the SrCo2Ga2 (100) surface [I4/mmm, no. 139] (8.3-Å-thick slab) was studied in HISS, where its largest spin moment on one atom equals 1.873 μB.
Within DFT-LDA, the Cd5S3Se2 (100) surface [Immm, no. 71] (3.9-Å-thick slab) is found to have an ionization potential of 5.8 eV.
Re incorporated on the Ta sublattice (ReTa) in wolframite InTaO4 (1 out of 4) was studied in hybrid DFT (HSE06), where its theoretical widest gap near the Fermi level equals 1.909 eV, its theoretical gap between filled and empty levels equals 1.875 eV, its net spin moment of the cell equals 2 μB and its largest spin moment on one atom equals 1.664 μB.
CaNbO3 [R3c, no. 161] was studied in MACE-MPA-0 (machine-learned potential), where its elastic constant C44 equals 80.65 GPa, its Poisson's ratio (Hill average) equals 0.332, its longitudinal speed of sound in a polycrystal equals 7.479 km/s, its transverse speed of sound in a polycrystal equals 3.748 km/s and its elastic Debye temperature equals 534.7 K.
Within DFT-LDA, Ca4MgS5 [Immm, no. 71] (remark: doubtful: it includes the strain energy of another functional's geometry) is found to have a formation energy of -2.2 eV per atom.
AgCu4 [C2/m, no. 12] was studied in hybrid DFT (HSE06), where its density of states within about 0.4 eV of the Fermi level equals 0.210 states/eV per atom.
Ga incorporated on the Al sublattice (GaAl) in Ba2ZnAl [R3m, no. 160] (1 out of 7) was studied in DFT (PBEsol), where its density of states within about 0.4 eV of the Fermi level equals 1.112 states/eV per atom.
An isolated sheet of LiScI4 [C2/m, no. 12] (layer count 4) was studied in r²SCAN+D3(BJ), where its ionization potential equals 6.4 eV.
La4Lu2IrTe2 [Amm2, no. 38] was studied in DFT (PBEsol) (remark: doubtful: the cell and its end members may not have kept one structure), where its energy of mixing from La6IrTe2 and Lu6IrTe2 in the P-62m structure equals 120.4 meV/atom.
La substituting for Hf in CuInHfO4 [Pmc21] (1 in 4) was studied in AM05, where its density of states within about 0.4 eV of the Fermi level equals 0.190 states/eV per atom.
Within DFT (r2SCAN), Sn incorporated on the Sb sublattice (SnSb) in Sc2AsSb [P6_3/mmc, no. 194] (1 out of 8) is found to have a substitution energy of 1.4 eV.
The (100) surface of In2SnMoO8 [Cmmm] (10.0 Å film) was studied in LAK (remark: doubtful: it includes the strain energy of another functional's geometry), where its surface energy equals 2.0 J/m².
Pt incorporated on the vanadium sublattice (Pt(V)) in Mg3V2O8 [Cmce, no. 64] (1 out of 4) was studied in AM05+U, where its net spin moment of the cell equals 1 μB and its largest spin moment on one atom equals 0.417 μB.
Within DFT (r2SCAN), Sn incorporated on the In sublattice (SnIn) in Ca2Zn4InGa3 [P-4m2, no. 115] (1 out of 4) is found to have a lattice constant a of 4.174 Å, a lattice constant c of 11.27 Å, a mean distance from the doped site to its 8 nearest neighbours of 2.841 Å and a change in volume per atom of 0.015 %.
Within PET-OMat-S (machine-learned potential), Sc4Hf3Zr3Co4 [P-1] is found to have a transverse speed of sound in a polycrystal of 2.083 km/s and an elastic Debye temperature of 258.9 K.
The (10-10) surface of Y3Cu2In3 [P-62m] (6.5 Å film) was studied in HSE03, where its theoretical band gap equals 0.0 eV.
Within r²SCAN+SOC, the (10-10) surface of Mg3Y3Ir2Au [P-62m] (6.4 Å film) is found to have a work function of 3.2 eV.
Within HISS, La incorporated on the Y sublattice (LaY) in Y3In3ZrTe8 [R-3m, no. 166] (1 out of 6) is found to have a theoretical widest gap near the Fermi level of 0.250 eV and a theoretical gap between filled and empty levels of 0.250 eV.
Within DD-r²SCANH, a neutral Ga-site vacancy (VGa) in BaGa2B2O7 [Cmcm, no. 63] (periodic cell with 24 atoms) is found to have a net spin moment of the cell of 3 μB and a largest spin moment on one atom of 0.770 μB.
Within PBEsol+DMFT, Mn incorporated on the Cr sublattice (MnCr) (site 2 of 2) in LaCr4Se8 [R-3m, no. 166] (1 out of 8) is found to have a largest lasting moment of a d shell in the paramagnet of 3.181 μB and a largest instantaneous moment of a d shell of 3.409 μB.
Within N12, Y incorporated on the Mo sublattice (YMo) in MoP [P3m1, no. 156] (1 out of 18) is found to have a density of states within about 0.4 eV of the Fermi level of 0.446 states/eV per atom.
Au incorporated on the Pt sublattice (AuPt) (next to 11 Pt and 1 Ti) in TiPt8 [I4/mmm, no. 139] (with 12.5% gold) was studied in AM05, where its density of states within about 0.4 eV of the Fermi level equals 0.826 states/eV per atom.
ZrIBr2 [Cmcm, no. 63] was studied in rev-vdW-DF2, where its formation energy equals -1.5 eV per atom.
Within hybrid DFT (HSE06), a neutral Co vacancy in RuCo2CuAl4 [R-3m] (32-atom cell, from the pure elements) (remark: doubtful: it includes the strain energy of another functional's geometry) is found to have a formation energy of 0.2 eV.